- copper magnesium iron oxide CuMgFeO3 (space group P2_1/c, No. 14): r²SCAN+U cell volume per atom 11 A^3/atom
- Sc2WN4 (space group Fddd): r2SCAN cell volume per atom 13 A^3/atom
- Ti2N2S (space group P63/mmc): r2SCAN cell volume per atom 12 A^3/atom
- intermetallic VPd6Ag (space group Fm-3m, No. 225): r2SCAN cell volume per atom 15 A^3/atom
- LiY2Cr3O6(CO3)2 (space group P-1): r2SCAN cell volume per atom 11 A^3/atom
- Cu5AlO3S (space group P1): r²SCAN+rVV10 cell volume per atom 12 A^3/atom
- strontium ruthenium sulfide SrRu2S5 (space group P2_1, No. 4): r2SCAN cell volume per atom 19 A^3/atom
- BiSi2Se6 (space group P2_1, No. 4): r²SCAN+rVV10 cell volume per atom 28 A^3/atom
- magnesium tin antimonide MgSn2Sb2 (space group I4_1/amd, No. 141): r²SCAN+rVV10 cell volume per atom 35 A^3/atom
- CoRuO3 (space group Pmn21): r²SCAN+U cell volume per atom 11 A^3/atom
- copper indium oxide Cu3InO3 (space group P2/c, No. 13): r2SCAN cell volume per atom 13 A^3/atom
- barium bismuth tin fluoride BaBiSnF7 (space group P-1, No. 2): r²SCAN+rVV10 cell volume per atom 16 A^3/atom